DFT results

| formula | space group | system | theory | remark | result |
|---|---|---|---|---|---|
| tetragonal NbTaTe8 | P422, No. 89 | neutral Ta-on-Nb antisite defect, relative to the pure elements, supercell of 40 atoms | r2SCAN | doubtful: it includes the strain energy of another functional's geometry | formation enthalpy 0.40 eV |
| BaSrNb2O6 | P4/mmm | neutral O vacancy (site 3 of 3), 30-atom cell | r2SCAN | - | electronic DOS in a window of about ±0.4 eV centered on the Fermi energy 0.262 states/eV per atom |
| cubic SnHf3C4 | P-43m, No. 215 | - | PBE | - | bulk elastic modulus 144 GPa |
| monoclinic AlIn6 | C2/m, No. 12 | (100) face, film thickness 11.7 Å | PET-MAD-S 1.6 (machine-learned potential) | - | surface energy σ 0.35 J/m^2 |
| trigonal SrGe2 | - | (11-20) face, film thickness 10.3 Å | LDA | doubtful: it includes the strain energy of another functional's geometry | surface energy σ 0.87 J/m^2 |
| tetragonal SnZrSr2O6 | P4/mbm, No. 127 | (100) face, film thickness 5.8 Å | HSE03 | - | ionisation energy 6.30 eV |
| PbSiGe2 | P-4m2 | - | PET-MAD-S 1.6 (machine-learned potential) | - | volume 26.3 Å³ per atom |
| BC8 Ge | - | (110) face, 4.9 Å film with H-terminated surfaces | revPBE | - | ionisation energy 4.80 eV |
| rhombohedral MgPbSeTe | R3m, No. 160 | - | HSE06@PBE | - | theoretical maximum bandgap in the neighbourhood of the Fermi energy 0.831 eV; theoretical electronic gap between occupied and empty levels 0.831 eV |
| MgZnO2 | Cm | neutral Zn vacancy, under +3% of biaxial strain in the (11-20) plane, 32-atom cell, from the pure elements | SevenNet-0 (machine-learned potential) | - | formation enthalpy 5.32 eV |
| MnP-type PdSi | Pnma, No. 62 | (001) face, film thickness 9.1 Å | LDA | - | electronic DOS in a window of about ±0.2 eV centered on the Fermi energy 0.472 states/eV per atom |
| monoclinic Sn2GeW3O15 | Cm, No. 8 | - | PBEsol | - | average electron effective mass 1.55 m0 |
| monoclinic AlGa2InP4 | Cm, No. 8 | - | PBEsol | - | volume 21.4 Å³ per atom |
| AgTcO4 | I41/a | - | rSCAN | - | theoretical band gap 1.29 eV |
| tetragonal Sn3C2Ge | I-4m2, No. 119 | neutral Sn monovacancy (2-fold site), periodic cell with 30 atoms | PBE | - | electronic DOS in a window of about ±0.4 eV centered on the Fermi energy 0.238 states/eV per atom |
| rhombohedral Al3GaPAs3 | R3m, No. 160 | neutral Al-on-P antisite defect, periodic cell with 32 atoms | PBEsol | doubtful: the moment doesn't fit the electron count, so bands are partly filled on this k-mesh | total magnetization of the cell 1.556 μ_B; maximum site-projected spin moment 0.151 μ_B |